Computed values

Formula, Symmetry, experimental value, Theory, Result
LiSrCaAlO4, P21, -, r²SCAN+rVV10, density ρ 3.62 g/cc; E_compound − E_competing phases 72 meV per atom; E_coh per atom 5.64 eV/atom
LuW15O48, P1, -, r²SCAN+U, density ρ 6.93 g/cc; E_compound − E_competing phases 66 meV per atom; density of states at the Fermi energy 0.16 per eV per atom
Sc7IrMo8O32, C2/m, -, r²SCAN+U, density ρ 5.35 g/cc; E_compound − E_competing phases 38 meV per atom
PmAlO3, Pnma, -, BEEF-vdW, density ρ 6.72 g/cc
CdPd2Te6, C2/m, -, r²SCAN+rVV10, density ρ 7.76 g/cc; E_compound − E_competing phases 59 meV per atom; E_coh per atom 3.09 eV/atom; density of states at the Fermi energy 0.38 per eV per atom
Li2Ge3Te2O13, P-3, -, DFT-r2SCAN, density ρ 5.03 g/cc; E_compound − E_competing phases 71 meV per atom; E_coh per atom 4.33 eV/atom
AuPO3, Pmma, -, r²SCAN+rVV10, density ρ 6.97 g/cc; E_compound − E_competing phases 175 meV per atom; E_coh per atom 4.60 eV/atom
ScSi, Cmcm, "ScSi (CrB type, Cmcm): density 3.36 g/cm³", DFT-r2SCAN, density ρ 3.35 g/cc; E_compound − E_competing phases 36 meV per atom; E_coh per atom 5.18 eV/atom; density of states at the Fermi energy 0.49 per eV per atom
Fe3Pd8, C2/m, -, DFT-r2SCAN, density ρ 10.71 g/cc; E_compound − E_competing phases 7 meV per atom; E_coh per atom 4.40 eV/atom; density of states at the Fermi energy 0.48 per eV per atom
MgSnO2(OH)2, Pm, -, r²SCAN+rVV10, density ρ 4.40 g/cc; E_compound − E_competing phases 78 meV per atom; E_coh per atom 4.52 eV/atom
ordered Mg0.75Cd0.25Se, I-42m, -, r²SCAN+rVV10, density ρ 3.92 g/cc; E_compound − E_competing phases 15 meV per atom; E_coh per atom 3.46 eV/atom
CsRb2Sc2AlF12, P-1, -, DFT-r2SCAN, density ρ 3.48 g/cc; E_compound − E_competing phases 19 meV per atom; E_coh per atom 5.14 eV/atom